DFT results

Task: estimate the DFT-LDA result for PtCo (Pmma) (remark: not the ground state; doubtful: it includes the strain energy of another functional's geometry).
Answer: formation energy 0.0 eV per atom
As measured, PtCo (P4/mmm) has a formation enthalpy of -26.8 kJ/mol (ordered).